{"formula": "Ag2HgSnS2Se2", "sg": "Fmm2", "xc": "HSE06 hybrid DFT", "calculated E_gap [eV]": 0.63}
{"formula": "ordered PtSi0.75Ge0.25", "sg": "Pm", "xc": "SevenNet-0 (machine-learned potential)", "volume [Å3/atom]": 15.9}
{"formula": "calcium dioxide", "sg": "C2/c", "xc": "HSE06 hybrid DFT", "calculated E_gap [eV]": 5.19}
{"formula": "Cs2PtF4Cl2", "sg": "I4/mmm", "case": "+2% axial strain in the [001] direction", "xc": "HSE06 hybrid DFT", "calculated lowest direct band-gap energy E_dir [eV]": 3.638}
{"formula": "Cd4HgS3Se2", "sg": "Imm2", "xc": "r2SCAN meta-GGA", "mass density [g/cm3]": 5.594, "mean nearest-neighbor separation [Å]": 2.568, "length of lattice vector a [Å]": 4.239, "cell length b [Å]": 21.19, "lattice parameter c [Å]": 5.978, "mean distance d_avg of the 4 nearest atoms from the Hg site [Å]": 2.579}
{"formula": "aluminium antimonate", "sg": "Cmmm", "xc": "HSE06 hybrid DFT", "ω_max(Γ) of the simulation cell [1/cm]": 827.6}
{"formula": "CaScCuTe3", "sg": "Cmcm", "xc": "r2SCAN meta-GGA", "ΔHf [eV atom⁻¹]": -1.24}
{"formula": "AgHg2InS4", "sg": "I-42m", "case": "+3% axial strain in the [001] direction", "xc": "r2SCAN+SOC", "calculated E_gap [eV]": 0.24}
{"formula": "Ti3NiN", "sg": "Cmcm", "xc": "HSE06 hybrid DFT", "electronic density of states near the Fermi level (within about 0.2 eV) [states/eV per atom]": 0.406}
{"formula": "ordered LiCl0.5I0.5", "sg": "I-42d", "case": "under biaxial strain of +3% in the (001) plane, other dimensions fixed", "xc": "DFT (PBEsol)", "calculated lowest direct band-gap energy E_dir [eV]": 4.220}
{"formula": "TaIrSi", "sg": "F-43m", "xc": "DD-RSH-CAM", "calculated E_gap [eV]": 1.31}
{"formula": "lithium orthoantimonate", "sg": "P-43n", "xc": "AM05", "ΔHf [eV atom⁻¹]": -1.63}